DFT results

With r2SCAN, we obtain for an In atom (neighbours O at 2.13, 2.16, 2.18 and 2.19 Å; H at 1.78 Å; nearest metal Zn at 3.13 Å; 1.78 Å from the defect) at interstitial H (charge -1; as H on metal; nearest metals In at 1.8 Å, Zn at 2.5 Å, Ga at 2.9 Å, In at 3.1 Å and Ga at 3.1 Å) in melt-quenched amorphous InGaZnO₄ (quench rate 3 K/ps) (remark: such values missed their lab check, which had only other elements; a learned potential made the glass; usually not the lowest form at this charge; includes a lasting rearrangement of the glass; the sign means little, as η is near 1) a quadrupole coupling C_Q of ¹¹⁵In of 389 MHz and a field-gradient asymmetry η of 0.93. With ωB97X-D3(BJ), we obtain for gaseous RuH(PhEt)F (PhEt: ethylbenzene) a dipole moment of 5.59 D. Calculations on BP (F-43m) with 3.12% of the B atoms replaced by Si (1.3×10²¹ cm⁻³) (neutral dopants arranged periodically, fixed undoped r2SCAN cell, without spin-orbit interaction) with TASK on r²SCAN geometries (remark: not checked against measurements) yield a dopant scattering potential for electrons (rms matrix element times cell volume, between states 0.69 Å⁻¹ apart and 0.04 eV from the band edge) of 10 eV Å³. With r²SCAN with semicore states, we obtain for a Ga atom (bonded to 6 O at 1.89 to 2.24 Å) in amorphous multicomponent oxide with In, Ga and Zn cations in a mole ratio of 1:4:1 (defect-free quenched configuration #8) (remark: such values missed their lab check; a learned potential made the glass) a quadrupole coupling C_Q of ⁷¹Ga of -20.8 MHz. Calculations on a single Ti vacancy in amorphous TiB₂ (mean of the per-site values) with PBEsol on r²SCAN geometries (remark: not checked against measurements; a learned potential made the glass; sites were chosen for an easy hop of the host's atom) yield a barrier for a neighbouring Ti atom to hop in of 1.74 eV. Calculations on the clean (100) surface of palladium (1.21 nm^2 surface supercell) with RPBE//r²SCAN+rVV10 (remark: its electronic state is in doubt; r2SCAN+rVV10's magnetism here may be an artefact) yield a work function of 4.90 eV. With HSE06, we obtain for N_O defect near the interface between amorphous SiO₂ and the amorphous InGaZnO₄ beneath it (5.5 Å into the amorphous SiO2 from interface 1, at a site bonded to 2 Si, Fermi level at the VBM of amorphous InGaZnO4, against N2 molecules and O2 molecules) (remark: one site in one model; not checked against measurements) a formation energy (charge +1) of 4.26 eV, a formation energy (charge 0) of 5.38 eV and a formation energy (charge -1) of 8.24 eV. With ωB97X-D3(BJ), we obtain for gaseous Co(CO)(NO)(NCMe)⁻ (doublet, rearranged, anion of: (acetonitrile)(carbonyl)(nitrosyl)cobalt) a Hirshfeld charge on the Co atom of 0.02 e and a Hirshfeld spin population on the Co atom of -1.01.